Computed values

[HSE06] baddeleyite (ZrO2), complex of Y at the Zr position and N at the O position, charge +3, spin 1/2, on the O site with 3 Zr at a mean 2.09 Å, about C1 symmetry, nucleus: Zr with 7 O at 2.02 to 2.31 Å and 1 N at 2.62 Å, 2.62 Å from the atom with the most spin (remark: the isotropic part is numerically unsure by about 3 MHz; the isotropic part lacks core polarization): ⁹¹Zr isotropic hyperfine coupling constant = -9.90 MHz
[r²SCAN on HSE06 geometries] HfZrO4 (Pc), C on O's site next to Sr on Hf's site, polar orthorhombic phase, Hf and Zr in alternate (001) planes, charge +1, spin 1/2, on the O site with 2 Hf and 2 Zr at a mean 2.19 Å, about C1 symmetry, nucleus: Zr with 6 O at 2.03 to 2.31 Å and 1 C at 2.28 Å, 2.28 Å from the atom with the most spin (remark: this charge is never the stable one; the isotropic part is numerically unsure by about 3 MHz; the isotropic part lacks core polarization; in a test radical the isotropic part was over 25% off the all-electron value): ⁹¹Zr isotropic hyperfine coupling constant = -21.4 MHz